Calculated properties

According to a mean-field microkinetic model on rev-vdW-DF2 (worse than guessing on published processes), thermal Ni2Si ALD with Ni(CH2CHCH2)2 as the precursor followed by Si2Cl6 and then H2 as co-reactants on the Ni-terminated (100) face of δ-Ni2Si (b axis shortest, c axis longest) (doses: 10 Pa for 2 s then 100 Pa for 10 s then 100 Pa for 10 s, with 5 s purges) (remark: this model missed its lab check; growth from the precursor alone may be false; the precursor already loosens a ligand as it lands; the model has no sink for the precursor's carbon, so any that stays limits growth; unlimited, CVD-like growth from an endless supply of gas, off the film's composition, with solid C favoured) has a net GPC (Ni, 300 °C) of 570 atoms/nm².